Computed values

Formula; Space group; Case; Method; Remark; Result
clean Cr₂O₃(011̄2); -; top Cr atom (originally bonded to 5 O) carrying 1 hfac (the surface has 1 H on its O atoms), surface unit cell of 1.32 nm²; r2SCAN+rVV10; -; "Bader charge of the Cr atom 1.85 e; total Bader charge of the ligands -0.80 e; outward displacement of the Cr atom 0.09 Å; length of the Cr atom's shortest bond to the surface 1.91 Å; number of the Cr atom's remaining bonds to the surface 5"
tetragonal BaTiO3; P4mm; Cr on Ti's site; DFT-r2SCAN; the perfect host is probably unstable at 0 K; "Bader charge of the Cr atom (defect charge +2) 2.24 e; Bader charge of the Cr atom (defect charge +1) 2.15 e; Bader charge of the Cr atom (defect charge 0) 2.03 e; Bader charge of the Cr atom (defect charge -1) 1.86 e"